Computed values

Formula & System & Theory & Quadrupole coupling eQVzz/h of ¹⁷O [MHz] & Net spin on the atom (in its Voronoi cell) [electrons] \\
\hline
theta-Al₂O₃ & complex of F at the O position and F at the O position, charge -1, spin 1/2, on the O site with 3 Al at a mean 1.83 Å and the O site with 3 Al at a mean 1.79 Å, about C1 symmetry, nucleus: O with 4 Al at 1.79 to 2.04 Å, 3.08 Å from the atom with the most spin & r2SCAN on HSE06 geometries & -1.22 & 0.048 \\